DFT results

## LiCa2LuO4 (space group #42)
r2SCAN results
density ρ: 5.27 g/cm^3
decomposition energy (negative if stable): 36 meV/atom
energy of cohesion: 5.84 eV per atom

## Nb3Ni3SiB2 (space group #189)
r2SCAN results
density ρ: 7.87 g/cm^3
decomposition energy (negative if stable): 100 meV/atom
energy of cohesion: 6.17 eV per atom
density of states at the Fermi level: 0.35 per eV per atom

## S3O4Cl6 (space group C2)
r2SCAN+D4 results
density ρ: 1.79 g/cm^3

## ordered Na0.5Li0.5BaF3 (space group #14)
r2SCAN results
density ρ: 4.97 g/cm^3
decomposition energy (negative if stable): 39 meV/atom
energy of cohesion: 4.90 eV per atom

## KNi4Be2As2 (space group #123)
r2SCAN results
density ρ: 5.55 g/cm^3
decomposition energy (negative if stable): 44 meV/atom
energy of cohesion: 4.06 eV per atom
density of states at the Fermi level: 0.39 per eV per atom

## angelellite (Fe4O3(AsO4)2)
r2SCAN results
density ρ: 4.82 g/cm^3
experiment: density = 4.95 g/cm³ (angelellite, measured specific gravity, natural mineral with some Sb)

## CaLa2Cu2O6 (space group #107)
r2SCAN results
density ρ: 6.24 g/cm^3
decomposition energy (negative if stable): 71 meV/atom
energy of cohesion: 5.65 eV per atom

## PdGa2Br8 (space group #12)
r2SCAN+rVV10 results
density ρ: 4.31 g/cm^3
decomposition energy (negative if stable): 1 meV/atom
energy of cohesion: 2.80 eV per atom

## Li2MgSnSe4 (space group #121)
r2SCAN+rVV10 results
density ρ: 3.90 g/cm^3
decomposition energy (negative if stable): 5 meV/atom
energy of cohesion: 3.50 eV per atom
experiment: Li2MgSnSe4 (orthorhombic): density = 3.867 g/cm³ (calculated from X-ray cell)

## Fe2GeSe4 (space group #28)
r2SCAN+rVV10 results
density ρ: 5.20 g/cm^3
decomposition energy (negative if stable): 27 meV/atom
energy of cohesion: 3.85 eV per atom
experiment: Fe2GeSe4 (orthorhombic, Pnma): density = 5.42 g/cm³ (X-ray density)

## MgCoSi (space group #63)
r2SCAN results
density ρ: 4.67 g/cm^3
decomposition energy (negative if stable): 58 meV/atom
density of states at the Fermi level: 0.42 per eV per atom

## SrGe6 (space group #63)
r2SCAN results
density ρ: 5.32 g/cm^3
decomposition energy (negative if stable): 111 meV/atom
energy of cohesion: 3.72 eV per atom
density of states at the Fermi level: 0.22 per eV per atom

## Ge(TeO3)2 (space group #4)
PBE results
density ρ: 5.17 g/cm^3
decomposition energy (negative if stable): 41 meV/atom
energy of cohesion: 4.19 eV per atom

## PbMg2O4 (space group Imma)
r2SCAN results
density ρ: 6.16 g/cm^3
decomposition energy (negative if stable): 38 meV/atom
energy of cohesion: 4.61 eV per atom

## Ca2TiReO6 (space group #14)
r2SCAN results
density ρ: 5.95 g/cm^3
energy of cohesion: 6.23 eV per atom

## ordered ZnTe0.8S0.2 (space group #119)
PBEsol results
density ρ: 5.55 g/cm^3